HSE06 run on Nb_Hf in the Mo(110)–m-HfO2(010)–Mo(110) capacitor stack, mixed Mo/O site (1 Mo, 5 O), 2.4 Å from the electrode's outermost plane at interface 1, 9.4×10¹³ cm⁻² (remark: one site in one model; includes another atom's leaving its site; a hybrid's energy for a metal is a doubtful reference; not checked against measurements) finished: formation energy at the electrode's Fermi level (against bcc Nb and hcp Hf) = 2.20 eV
HSE06 run on C_i in an m-HfO2(010) stack between TiN(001) electrodes with 7.5 O/nm² in excess, 0.7 Å from the outermost electrode layer at interface 1, areal density 9.4×10¹³ cm⁻² (remark: one site in one model; not checked against measurements) finished: formation energy at the electrode's Fermi level (against graphite) = 1.56 eV
HSE06 run on La on Al's site in a stack of amorphous Al2O3 between Ru(0001) electrodes, 4.1 Å from the electrode's outer plane at interface 1, in the amorphous Al2O3, at a site bonded to 5 O, 10.5×10¹³ per cm² (remark: one site in one model; the defect moves or rebonds away from this site; run without spin; a hybrid's energy for a metal is a doubtful reference; not checked against measurements) finished: formation energy at the electrode's Fermi level (against double hcp La and fcc Al) = -1.02 eV
HSE06 run on La on Ta's site in a stack of amorphous Ta2O5 between TiN(001) electrodes with 5.2 more O per nm², 2.9 Å from the electrode's outer plane at interface 1, at a site bonded to 1 N + 6 O, 8.6×10¹³ per cm² (remark: one site in one model; includes a wider rearrangement of the stack; a hybrid's energy for a metal is a doubtful reference; not checked against measurements) finished: formation energy at the electrode's Fermi level (against double hcp La and bcc Ta) = -1.71 eV
LAK run on O vacancy in a stack of monoclinic HfO2(001) sandwiched between Ti3AlC(001) electrodes, 4-fold Hf-coordinated site in m-HfO2, 4.3 Å from the electrode's outermost plane at interface 2, 7.5×10¹³ cm⁻² (remark: one site in one model; far spins add noise; not checked against measurements) finished: ΔEf at the gate-electrode Fermi level, O2 molecules as reference = 6.53 eV, ΔE(O at this site → O interstitial inside the metal electrode), negative if downhill = 2.69 eV, oxygen scavenging energy of this site, with the O filling an existing C vacancy of the electrode (negative = favorable) = 1.37 eV, E(O moved to nearer interface) − E(O at this site) = 1.30 eV